DFT results

| crystal | system | functional | remark | result |
|---|---|---|---|---|
| ZnO (P63mc) at a doping level of 1.2×10²¹ cm⁻³ (2.78% substitution of O by H) | ordered neutral dopants, r2SCAN lattice parameters of the pristine host, site symmetry 3m, spin-orbit coupling neglected | TASK on r2SCAN geometries | the same calculation in HSE06 missed its lab check; another form is close in energy, and other methods may prefer it | Burstein–Moss shift ΔEBM (undoped host, rigid bands, same electron concentration) 1.281 eV; optical mass for the same number of electrons added to the frozen bands of the undoped host 0.460 m₀; bare plasma energy for the same number of electrons in the rigid bands of the undoped host 1.88 eV |
| a free-standing (10-10) film of 12 cation layers cut from α (corundum, R-3c) Al2O3 | indexed on a 4.8 × 4.8 × 13.0 Å cell, with 2 H2O taken up on each face per 62 Å² cell | r2SCAN+rVV10 | not checked against measurements | surface stress σs parallel to the 4.75 Å side of the cell (+ tensile, − compressive) -0.14 N/m; surface stress f⊥ (perpendicular to the 4.75 Å cell edge, positive for tension) 0.80 N/m; absolute in-plane shear surface stress parallel to the 4.75 Å cell edge 0.00 N/m |
| gas-phase reaction SeEt2 + HF → SeEtF + C2H6 | - | transition-state theory on r2SCAN-D4//PBE0-D3(BJ) | not checked against measurements; the barrier from the reactants' complex may be much higher | log10 of the rate per molecule in s⁻¹ at a co-reactant partial pressure of 100 Pa and 200 °C -25.8; log10 of the rate per molecule in s⁻¹ at a co-reactant partial pressure of 100 Pa and 300 °C -20.7; log10 of the rate per molecule in s⁻¹ at a co-reactant partial pressure of 100 Pa and 400 °C -17.1 |
| bare ruthenium(0001) | reaction Ru(acac)2(CO)2 → Ru(acac)2(CO)* + CO* (Ru(acac)2(CO)2 = bis(acetylacetonato)dicarbonylruthenium) at a full inhibitor layer of aniline (bound by aniline → C6H6N* + ½ H2; 1.9 per nm²), supercell area 1.57 nm², p_gas = 10 Pa | transition-state theory on r2SCAN+rVV10 | not checked against measurements; the product can fall back, so it assumes a further step that takes 1 s; with estimated vibrations | log10 of the net rate per site in s⁻¹ at 150 °C, ignoring competing reactions 0.6; log10 of the net rate per site in s⁻¹ at 250 °C, ignoring competing reactions 0.7; log10 of the net rate per site in s⁻¹ at 350 °C, ignoring competing reactions 0.7 |